Calculated properties

PBEsol at r2SCAN's lattice run on 4H-SiC, O on the C site, 4H polytype, charge +1, Cs symmetry, atom: the defect's O, with 3 Si as neighbours finished: highest local vibrational mode (LVM) frequency with only this atom allowed to move = 419 cm⁻¹
DFT-r2SCAN run on ferroelectric orthorhombic HfO2, C–C complex (C_O–C_O), charge -2, at a 3-fold site of O and a 4-fold site of O, C1 symmetry, atom: one of the defect's two C, with 1 C, 4 Hf and 1 O as neighbours finished: highest local vibrational mode (LVM) frequency with only this atom allowed to move = 824 cm⁻¹, Einstein wavenumber along the intermediate principal axis (all other atoms fixed) = 684 cm⁻¹, lowest vibrational wavenumber from the single-atom partial Hessian (all other atoms frozen) = 439 cm⁻¹
HSE06 at r2SCAN's lattice run on diamond cubic Si (Fd-3m, cubic), S–Se complex (S_Si–Se_Si), charge 0, C3v symmetry, atom: the defect's S, with 3 Si as neighbours finished: ωE (stiffest axis, all other atoms clamped, 64-site cell, 1 k-point) = 290 cm⁻¹
DFT-HSE06 run on h-BN (P63/mmc), Mg on B's site next to N on B's site, at the measured lattice, charge +1, C1 symmetry, atom: the defect's N, with 3 N as neighbours finished: highest local vibrational mode (LVM) frequency with only this atom allowed to move = 1235 cm⁻¹
DFT-r2SCAN run on zinc blende GaAs, Mg–Li complex (Mg_Ga–Li_i), charge 0, C2v symmetry, atom: the defect's Li, with 4 As, 5 Ga and 1 Mg as neighbours finished: highest local vibrational mode (LVM) frequency with only this atom allowed to move = 371 cm⁻¹, Einstein wavenumber along the intermediate principal axis (all other atoms fixed) = 366 cm⁻¹, lowest vibrational wavenumber from the single-atom partial Hessian (all other atoms frozen) = 351 cm⁻¹
DFT-r2SCAN run on wurtzite GaN (P63mc), In on Ga's site next to Mg on Ga's site, charge -1, Cs symmetry, atom: the defect's Mg, with 4 N as neighbours finished: highest local vibrational mode (LVM) frequency with only this atom allowed to move = 411 cm⁻¹, Einstein wavenumber along the intermediate principal axis (all other atoms fixed) = 400 cm⁻¹, lowest vibrational wavenumber from the single-atom partial Hessian (all other atoms frozen) = 393 cm⁻¹
DFT-r2SCAN run on rhombohedral LaAlO3 (R-3c, rhombohedral), N–H complex (N_O–H_i), charge 0, C1 symmetry, atom: the defect's N, with 1 H, 2 Al and 2 La as neighbours finished: highest local vibrational mode (LVM) frequency with only this atom allowed to move = 989 cm⁻¹, Einstein wavenumber along the intermediate principal axis (all other atoms fixed) = 637 cm⁻¹, lowest vibrational wavenumber from the single-atom partial Hessian (all other atoms frozen) = 436 cm⁻¹
RPBE at r2SCAN's lattice run on wurtzite AlN, Al self-interstitial, charge 0, Cs symmetry, atom: the defect's Al, with 3 N and 6 Al as neighbours finished: ωE (stiffest axis, all other atoms clamped, 72-site cell, 1 k-point) = 551 cm⁻¹
DFT-r2SCAN run on bixbyite In2O3 (Ia-3), Al on In's site next to W on In's site, charge +3, C1 symmetry, atom: the defect's Al, with 5 O as neighbours finished: highest local vibrational mode (LVM) frequency with only this atom allowed to move = 448 cm⁻¹, Einstein wavenumber along the intermediate principal axis (all other atoms fixed) = 378 cm⁻¹, lowest vibrational wavenumber from the single-atom partial Hessian (all other atoms frozen) = 332 cm⁻¹
DFT-r2SCAN run on hafnon (HfSiO4), Si–Si complex (Si_Hf–Si_Hf), charge +2, C1 symmetry, atom: one of the defect's two Si, with 4 O as neighbours (remark: further local modes may be missing) finished: highest local vibrational mode (LVM) frequency with only this atom allowed to move = 801 cm⁻¹, Einstein wavenumber along the intermediate principal axis (all other atoms fixed) = 625 cm⁻¹, lowest vibrational wavenumber from the single-atom partial Hessian (all other atoms frozen) = 508 cm⁻¹
DFT-r2SCAN run on HfZrO4 (Pc, monoclinic), N–Sr complex (N_O–Sr_Hf), polar orthorhombic phase, Hf and Zr in alternate (001) planes, charge -1, at a 4-fold site of O, C1 symmetry, atom: the defect's N, with 1 O, 2 Zr, 1 Hf and 1 Sr as neighbours finished: highest local vibrational mode (LVM) frequency with only this atom allowed to move = 706 cm⁻¹, Einstein wavenumber along the intermediate principal axis (all other atoms fixed) = 617 cm⁻¹, lowest vibrational wavenumber from the single-atom partial Hessian (all other atoms frozen) = 438 cm⁻¹
DFT-r2SCAN run on beta-Ga2O3 (C2/m, monoclinic), Li on the Ga site, charge 0, at a 4-fold site of Ga, Cs symmetry, atom: the defect's Li, with 4 O as neighbours finished: highest local vibrational mode (LVM) frequency with only this atom allowed to move = 538 cm⁻¹, Einstein wavenumber along the intermediate principal axis (all other atoms fixed) = 473 cm⁻¹, lowest vibrational wavenumber from the single-atom partial Hessian (all other atoms frozen) = 435 cm⁻¹
DFT-r2SCAN run on monoclinic ZrO2 (P21/c, monoclinic), Al–N complex (Al_Zr–N_O), charge +3, at a 3-fold site of O, C1 symmetry, atom: the defect's Al, with 4 O and 1 N as neighbours finished: highest local vibrational mode (LVM) frequency with only this atom allowed to move = 541 cm⁻¹, Einstein wavenumber along the intermediate principal axis (all other atoms fixed) = 458 cm⁻¹, lowest vibrational wavenumber from the single-atom partial Hessian (all other atoms frozen) = 400 cm⁻¹
DFT-r2SCAN run on alpha-Al2O3 (R-3c), Cl on O's site, charge +1, C2 symmetry, atom: the defect's Cl, with 4 Al and 2 O as neighbours finished: highest local vibrational mode (LVM) frequency with only this atom allowed to move = 485 cm⁻¹, Einstein wavenumber along the intermediate principal axis (all other atoms fixed) = 414 cm⁻¹, lowest vibrational wavenumber from the single-atom partial Hessian (all other atoms frozen) = 280 cm⁻¹
DFT-r2SCAN run on zinc blende SiGe, B–P complex (B_Ge–P_Si), an ordered alloy, charge 0, C3v symmetry, atom: the defect's B, with 1 P and 3 Si as neighbours finished: highest local vibrational mode (LVM) frequency with only this atom allowed to move = 537 cm⁻¹, Einstein wavenumber along the intermediate principal axis (all other atoms fixed) = 537 cm⁻¹, lowest vibrational wavenumber from the single-atom partial Hessian (all other atoms frozen) = 474 cm⁻¹